rev-vdW-DF2 gives the band of the symmetric B-O stretch of OH bonded to B (mixed with the Si-O stretch of O bonded to B and Si; motion of the slab's own bonds; one mode per cell) at the reacting site before the step B-O-H* + HfCl4 → B-O-HfCl3* + HCl (earlier: BCl3 binds at O-H and loses Cl as HCl, then H2O replaces the grafted group's Cl with OH, releasing HCl (twice)) on α-cristobalite SiO2(101) surface with 4.9 single silanol groups per nm² (cell area 1.6 nm²) an average length of the stretching bonds of 1.380 Å.